Compound	Symmetry	Case	Functional	Remark	Result
tetragonal Pt3PdNi4	#99	(110) surface plane, 5.7 Å film	HSE06 hybrid DFT	doubtful	WF 4.77 eV
rhombohedral SrBi2ZrO6	#146	neutral Bi_Sr center, 40-atom cell	rev-vdW-DF2	-	total magnetic moment per cell 0.998 μ_B; maximum spin magnetic moment on a single atom 0.346 μ_B
monoclinic HfPt4In	#11	neutral In_Hf center, 24-atom cell, from the pure elements	HSE06 hybrid DFT	doubtful: it includes the strain energy of another functional's geometry	E_f 2.67 eV
trigonal InGa3Al2N6	#157	(10-10) surface plane, 4.8 Å film	HSE06 hybrid DFT	-	theoretical bandgap 2.54 eV
tetragonal Ta2Ir2AlSb	#122	-	DFT-LDA	-	hole conductivity effective mass (directional harmonic mean) 0.449 m0
tetragonal Ti2WCu	#123	neutral Ti_Cu center, 32-atom cell	r2SCAN meta-GGA	-	mean outward relaxation of the nearest neighbours around the defect 0.003 Å; largest displacement magnitude among host-lattice atoms 0.096 Å
tetragonal LaAuGa5	#123	neutral La_Ga center (12-fold site), 28-atom cell, from the pure elements	r2SCAN meta-GGA	-	E_f -1.96 eV
orthorhombic BaSr3Au6	#38	-	PET-OMAD-S (machine-learned potential)	-	B0 44 GPa
NaCl-type plutonium monobismuthide	-	-	PET-OMat-S (machine-learned potential)	not the ground state	mean atomic volume 33.2 Å³ per atom
Ni2AgCu5	Pmm2	(110) surface, 6.2 Å film	r2SCAN meta-GGA	-	WF 4.82 eV
Rb3BiF6	R3	neutral Rb vacancy (site 3 of 3), 30-atom cell	WC	-	theoretical largest energy gap near the Fermi level 4.584 eV; theoretical energy of the lowest unoccupied state relative to the highest occupied state 0.356 eV
tetragonal MgTi2Sn	#123	Pb_Mg center, 25% Pb	AM05	-	DOS within ~0.4 eV of EF 0.960 states/eV per atom
tetragonal Nb6NiCu	#139	(100) surface plane, 9.3 Å film	HISS	-	WF 4.38 eV
orthorhombic ZnInNO	#29	neutral V_In center, 32-atom cell	DFT (PBEsol)	-	total magnetic moment per cell 3 μ_B; maximum spin magnetic moment on a single atom 0.597 μ_B
trigonal Ti5TaAl2C4	#164	neutral V_Ta center, 48-atom cell	r2SCAN meta-GGA	-	mean outward relaxation of the nearest neighbours around the defect 0.066 Å; largest displacement magnitude among host-lattice atoms 0.087 Å
tetragonal Nb2Ru3In	#123	(110) surface plane, 6.7 Å film	HISS	-	theoretical bandgap 0.00 eV
tetragonal Nb3IrPt2	#123	(101) surface plane, 8.2 Å film	DFT (PBEsol)	-	WF 4.58 eV
β-CuCNS	#186	In_Cu center, 1 in 18	DFT (PBEsol)	-	energy of substitution 0.95 eV
trigonal CsScMnBr6	#149	-	DFT-LDA	-	maximum spin magnetic moment on a single atom 4.770 μ_B
Mo5Ag2	I4/mmm	Cu substituting for Ag, 1 in 10	r2SCAN meta-GGA	-	DOS within ~0.4 eV of EF 0.705 states/eV per atom
monoclinic HfNb2Mo8	#12	Pb_Nb center, 16.7% Pb	r2SCAN meta-GGA	-	unit-cell parameter a 16.42 Å; lattice constant b 3.203 Å; c 7.180 Å; average nearest-neighbor distance at the 14-coordinate dopant site 2.997 Å; relative variation of the volume per atom 0.917 %
delafossite CuInO2	R-3m	Mo substituting for In, 1 in 7	AM05	doubtful	theoretical largest energy gap near the Fermi level 0.589 eV
Hf2AlN	R-3m	(11-20) surface, 6.3 Å film	DFT (PBEsol)	-	DOS within ~0.2 eV of EF 0.579 states/eV per atom
tetragonal Zr3Mn2Au	#123	neutral V_Zr center (14-fold site), 24-atom cell, from the pure elements	r2SCAN meta-GGA	doubtful: the cells may be in different spin or electronic states, so their differences needn't come from the stated change	E_f 1.74 eV